Computed values

[DFT-r2SCAN] AuGeLu (P6_3mc, hexagonal): absolute value of eQV_zz/h at the germanium nucleus = 23.1 MHz, highest Ge NQR frequency = 3.85 MHz
[DFT-r2SCAN] Ca2NiPdSn4 (Amm2): absolute value of eQV_zz/h at the palladium nucleus = 40.2 MHz, highest Pd NQR frequency = 11.1 MHz
[DFT-r2SCAN] ZrTaMn2 (P4/mmm): absolute value of eQV_zz/h at the tantalum nucleus = 223 MHz, highest Ta NQR frequency = 47.8 MHz, manganese electric field gradient (Vzz) = 0.53 ×10²¹ V/m², (Vxx − Vyy)/Vzz at the Mn site = 0.00, absolute value of eQV_zz/h at the manganese nucleus = 4.24 MHz, highest Mn NQR frequency = 1.27 MHz
[DFT-r2SCAN] Au6Ge2Sr (P4/mmm, tetragonal): absolute value of eQV_zz/h at the germanium nucleus = 26.4 MHz, highest Ge NQR frequency = 4.40 MHz
[DFT-r2SCAN] Au3NbZn2 (P4/mmm, tetragonal): absolute value of eQV_zz/h at the zinc nucleus = 1.87 MHz, highest Zn NQR frequency = 0.560 MHz
[r2SCAN+U] NiO8P2SrZn (P-1, triclinic): absolute value of eQV_zz/h at the zinc nucleus = 18.0 MHz, highest Zn NQR frequency = 5.21 MHz, nickel electric field gradient (Vzz) = 4.01 ×10²¹ V/m², (Vxx − Vyy)/Vzz at the Ni site = 0.28, absolute value of eQV_zz/h at the nickel nucleus = 15.7 MHz, highest Ni NQR frequency = 7.97 MHz
[DFT-r2SCAN] IrNb2Ru (P4/mmm, tetragonal): absolute value of eQV_zz/h at the ruthenium nucleus = 59.7 MHz, highest Ru NQR frequency = 17.9 MHz
[DFT-r2SCAN] CaMoN4Sr2 (Pmn2_1, orthorhombic): absolute value of eQV_zz/h at the calcium nucleus = 1.63 MHz, highest Ca NQR frequency = 0.348 MHz, molybdenum electric field gradient (Vzz) = 8.58 ×10²¹ V/m², (Vxx − Vyy)/Vzz at the Mo site = 0.34, absolute value of eQV_zz/h at the molybdenum nucleus = 4.57 MHz, highest Mo NQR frequency = 1.34 MHz
[r2SCAN+rVV10] Na2CaIrCl8 (P2/m): absolute value of eQV_zz/h at the calcium nucleus = 4.89 MHz, highest Ca NQR frequency = 0.986 MHz
[DFT-r2SCAN] InLa2Pt4Sn (P-3m1, trigonal): absolute value of eQV_zz/h at the indium nucleus = 304 MHz, highest In NQR frequency = 50.7 MHz, tin electric field gradient (Vzz) = 10.6 ×10²¹ V/m², (Vxx − Vyy)/Vzz at the Sn site = 0.00
[r2SCAN+rVV10] Cs2NaSb (P6_3/mmc, hexagonal): absolute value of eQV_zz/h at the sodium nucleus = 4.35 MHz, highest Na NQR frequency = 2.18 MHz, antimony electric field gradient (Vzz) = -3.32 ×10²¹ V/m², (Vxx − Vyy)/Vzz at the Sb site = 0.00, absolute value of eQV_zz/h at the antimony nucleus = 43.6 MHz, highest Sb NQR frequency = 13.1 MHz
[DFT-r2SCAN] NaRh2GeAs (I4mm): absolute value of eQV_zz/h at the arsenic nucleus = 29.1 MHz, highest As NQR frequency = 14.6 MHz
[r2SCAN+rVV10] TaOBr3 (C2/m): absolute value of eQV_zz/h at the oxygen nucleus = 0.177 MHz, highest O NQR frequency = 0.053 MHz
[DFT-r2SCAN] CrMo4V (P4/mmm, tetragonal): absolute value of eQV_zz/h at the chromium nucleus = 4.92 MHz, highest Cr NQR frequency = 2.46 MHz
[DFT-r2SCAN] CuInS4Sc2 (Cmcm, orthorhombic): absolute value of eQV_zz/h at the scandium nucleus = 3.32 MHz, highest Sc NQR frequency = 0.678 MHz, indium electric field gradient (Vzz) = 3.85 ×10²¹ V/m², (Vxx − Vyy)/Vzz at the In site = 0.28, absolute value of eQV_zz/h at the indium nucleus = 71.9 MHz, highest In NQR frequency = 11.9 MHz
[r2SCAN+rVV10] KIBr (C2/m): absolute value of eQV_zz/h at the iodine nucleus = 2050 MHz, highest I NQR frequency = 615 MHz, bromine electric field gradient (Vzz) = 11.6 ×10²¹ V/m², (Vxx − Vyy)/Vzz at the Br site = 0.05, absolute value of eQV_zz/h at the bromine nucleus = 86.9 MHz, highest Br NQR frequency = 43.5 MHz
[DFT-r2SCAN] Ga3PdSr (I4mm, tetragonal): absolute value of eQV_zz/h at the palladium nucleus = 30.1 MHz, highest Pd NQR frequency = 9.03 MHz
[DFT-r2SCAN] BLaMn2Si2 (P4/mmm, tetragonal): absolute value of eQV_zz/h at the boron nucleus = 1.36 MHz, highest B NQR frequency = 0.680 MHz
[r2SCAN+rVV10] Bi2ClGaSe4 (C2/m, monoclinic): absolute value of eQV_zz/h at the gallium nucleus = 23.6 MHz, highest Ga NQR frequency = 11.9 MHz, chlorine electric field gradient (Vzz) = -7.31 ×10²¹ V/m², (Vxx − Vyy)/Vzz at the Cl site = 0.42, absolute value of eQV_zz/h at the chlorine nucleus = 14.4 MHz, highest Cl NQR frequency = 7.43 MHz
[DFT-r2SCAN] MoPdZr6 (I4/mmm, tetragonal): absolute value of eQV_zz/h at the palladium nucleus = 58.1 MHz, highest Pd NQR frequency = 17.4 MHz
[DFT-r2SCAN] CsGdO8S2 (R32, rhombohedral): absolute value of eQV_zz/h at the gadolinium nucleus = 434 MHz, highest Gd NQR frequency = 217 MHz, sulfur electric field gradient (Vzz) = -2.86 ×10²¹ V/m², (Vxx − Vyy)/Vzz at the S site = 0.00, absolute value of eQV_zz/h at the sulfur nucleus = 4.80 MHz, highest S NQR frequency = 2.40 MHz
[DFT-r2SCAN] Ga2HfTi (P4/mmm, tetragonal): absolute value of eQV_zz/h at the titanium nucleus = 18.8 MHz, highest Ti NQR frequency = 4.02 MHz, gallium electric field gradient (Vzz) = -9.18 ×10²¹ V/m², (Vxx − Vyy)/Vzz at the Ga site = 0.26, absolute value of eQV_zz/h at the gallium nucleus = 37.9 MHz, highest Ga NQR frequency = 19.2 MHz
[r2SCAN+U] K2Mn(SeO3)2 (R-3m): absolute value of eQV_zz/h at the oxygen nucleus = 8.29 MHz, highest O NQR frequency = 2.48 MHz
[r2SCAN+U] CaMnO2 (Pmmn, orthorhombic): absolute value of eQV_zz/h at the manganese nucleus = 24.5 MHz, highest Mn NQR frequency = 7.05 MHz